First-principles data

monoclinic Nb2W2Mo [Cm], (001) plane strained biaxially by +3%
functional: r2SCAN
lattice constant a: 13.59 Å
lattice constant b: 4.691 Å
lattice constant c: 2.710 Å
density: 12.61 g/cm³
mean distance to the nearest neighbour: 2.710 Å
shortest distance from W to its first shell of neighbours: 2.710 Å

orthorhombic PdNiGe2 [Pmn2_1], uniaxially strained by +4.5% along [001]
functional: PBEsol
lattice constant a: 3.358 Å
lattice constant b: 5.601 Å
lattice constant c: 6.260 Å
density: 8.754 g/cm³
mean distance to the nearest neighbour: 2.418 Å
shortest distance from Ni to its first shell of neighbours: 2.425 Å

trigonal MnZnOTe [P3m1], (0001) plane strained biaxially by -2%
functional: PBE
lattice constant a: 3.833 Å
lattice constant c: 6.357 Å
density: 5.418 g/cm³
mean distance to the nearest neighbour: 2.183 Å
shortest distance from Te to its first shell of neighbours: 2.564 Å
longest distance from Te to its first shell of neighbours: 2.799 Å

monoclinic ScVAs2Br2 [Pm]
functional: PBE+D3(BJ)
lattice constant a: 6.098 Å
lattice constant b: 3.552 Å
lattice constant c: 6.313 Å
density: 4.925 g/cm³
mean distance to the nearest neighbour: 2.506 Å
β of the conventional cell: 90.59 °